LAK on r2SCAN geometries predicts that an O atom (bonded to 2 In and 2 Ga; to 1 In and 2 Ga without the defect; 2.70 Å from the defect) at an O vacancy holding one H (charge -1; as H on metal; the missing O was bonded to 2 Ga and 1 Zn; nearest metals Zn at 1.5 Å, Ga at 1.7 Å, Ga at 2.1 Å, In at 3.3 Å and In at 3.8 Å) in low-density amorphous InGaZnO4 (5.24 g/cm³) (remark: such values missed their lab check; a learned potential made the glass; metals trap two of the electrons, and in HSE06 such forms are almost never as stable as charge +1) has a quadrupole coupling C_Q of ¹⁷O of -2.81 MHz.